According to rev-vdW-DF2, an adlayer of atomic Cu on Al/Cu-terminated θ-CuAl2(101) (1.41 nm² cell) (remark: not checked against measurements; lies above a mixture of thinner and denser layers in rev-vdW-DF2) has a mean formation energy per adsorbate under Cu-rich conditions (μ_Cu of the bulk solid) at 2.1 nm⁻² of -0.06 eV.
According to r²SCAN+rVV10//rev-vdW-DF2, an adlayer of atomic H on Al/Cu-terminated η2-CuAl(001) (axes b < c < a) (1.23 nm² cell) (remark: not checked against measurements; the surface itself rearranges; at best metastable in rev-vdW-DF2; may be far too high, as forms that rebuild the surface were set aside) has an average formation energy per adsorbed species at 23.5 per square nanometre, relative to H2 in the gas phase of 0.07 eV.
At the RPBE//rev-vdW-DF2 level, an adlayer of NH2 on Ir(100) (1.19 nm² cell) shows a mean reaction energy per adsorbate for forming the adlayer from NH3(g) and H2(g), at 10.1 nm⁻² of 0.11 eV, a mean reaction energy per adsorbate for forming the adlayer from NH3(g) and H2(g), at 11.8 nm⁻² of 0.29 eV and a mean reaction energy per adsorbate for forming the adlayer from NH3(g) and H2(g), at 13.4 nm⁻² of 0.44 eV.